DFT results

HSE gives MnB2O4 (space group C2/c) a calculated E_gap of 5.88 eV. HSE gives ordered Cs0.5K0.5SnBi (space group P3m1) a calculated E_gap of 0.18 eV.